Computed values

BeO (P6$_{3}$mc, No. 186), wurtzite, (0001)[1$\bar{1}$00] shear, all other stress components relaxed by DFT-r2SCAN (remark: this method missed its lab check) -> τ$_{ideal}$ (true shear stress, first peak) 27.5 GPa, τ$_{ideal}$/G 0.187
TaN (P-62m), ε-phase structure, in shear on (11-20) along [0001], other stresses relaxed by DFT-PBEsol (remark: the same calculation in r2SCAN missed its lab check) -> τ$_{ideal}$ (true shear stress, first peak) 26.7 GPa
InAs (F$\bar{4}$3m, No. 216), pure shear stress on the (110) plane in the [1$\bar{1}$0] direction by DFT-PBEsol (remark: the same calculation in r2SCAN missed its lab check; another distortion may set in much earlier) -> τ$_{ideal}$ (true shear stress, first peak) 3.59 GPa
Ge (Fd$\bar{3}$m, No. 227), periodically ordered alloy containing 1 In_Ge per 16 Ge lattice sites, electrically neutral F$\bar{4}$3m cell of Ge$_{15}$In, shear loading along [11$\bar{2}$] on (111), fully relaxed apart from the imposed shear by RPBE (remark: not checked against measurements; earlier instabilities weren't tested) -> τ$_{ideal}$ (true shear stress, first peak) 4.31 GPa, critical engineering shear strain at the stress peak 24.5 %, relative change in theoretical shear strength compared with the undoped material -12.7 %
Co (Fm-3m), in shear on (111) along [1-10], other stresses relaxed by DFT-r2SCAN (remark: the same calculation in PBEsol missed its lab check) -> τ$_{ideal}$ (true shear stress, first peak) 5.67 GPa
RuSi (Pm-3m), in shear on (110) along [1-10], other stresses relaxed by RPBE (remark: the same calculation in r2SCAN missed its lab check; in r2SCAN an instability sets in before the peak) -> τ$_{ideal}$ (true shear stress, first peak) 18.7 GPa
InN (P6$_{3}$mc, No. 186), wurtzite, (0001)[2$\bar{1}$$\bar{1}$0] shear, all other stress components relaxed by DFT-PBEsol (remark: the same calculation in r2SCAN missed its lab check) -> τ$_{ideal}$ (true shear stress, first peak) 8.57 GPa
InP (F$\bar{4}$3m, No. 216), periodically ordered alloy containing 1 Bi_P per 8 P lattice sites, electrically neutral F$\bar{4}$3m cell of In$_{8}$P$_{7}$Bi, shear loading along [11$\bar{2}$] on (111), fully relaxed apart from the imposed shear by RPBE (remark: not checked against measurements; earlier instabilities weren't tested) -> τ$_{ideal}$ (true shear stress, first peak) 3.19 GPa, critical engineering shear strain at the stress peak 28 %, relative change in theoretical shear strength compared with the undoped material -27.7 %
AlN (P6$_{3}$mc, No. 186), periodically ordered alloy containing 1 Bi_N per 8 N lattice sites, wurtzite, charge-neutral Al$_{8}$N$_{7}$Bi supercell, space group P3m1, (10$\bar{1}$0)[$\bar{1}$2$\bar{1}$0] shear, other stress components relaxed by RPBE (remark: not checked against measurements; earlier instabilities weren't tested) -> τ$_{ideal}$ (true shear stress, first peak) 7.56 GPa, critical engineering shear strain at the stress peak 14.9 %, relative change in theoretical shear strength compared with the undoped material -57.9 %
HfN (Fm-3m), in shear on (111) along [11-2], other stresses relaxed by DFT-r2SCAN (remark: this method missed its lab check; in r2SCAN an instability sets in before the peak) -> τ$_{ideal}$ (true shear stress, first peak) 42.7 GPa, τ$_{ideal}$/G 0.214
TaC (Fm$\bar{3}$m, No. 225), pure shear stress on the (110) plane in the [1$\bar{1}$0] direction by RPBE (remark: the same calculation in r2SCAN missed its lab check; in r2SCAN an instability sets in before the peak) -> τ$_{ideal}$ (true shear stress, first peak) 34.8 GPa
Mo5Si3 (I4/mcm), W5Si3-type structure, in shear on (110) along [1-11], other stresses relaxed by DFT-r2SCAN (remark: this method missed its lab check) -> τ$_{ideal}$ (true shear stress, first peak) 19.4 GPa, τ$_{ideal}$/G 0.143
ZnTe (F-43m), in shear on (111) along [1-10], other stresses relaxed by DFT-PBEsol (remark: the same calculation in r2SCAN missed its lab check; another distortion may set in much earlier) -> τ$_{ideal}$ (true shear stress, first peak) 3.72 GPa
Si (P63/mmc), hexagonal-diamond structure, in shear on (0001) along [2-1-10], other stresses relaxed by DFT-r2SCAN (remark: this method missed its lab check) -> τ$_{ideal}$ (true shear stress, first peak) 10.0 GPa, τ$_{ideal}$/G 0.185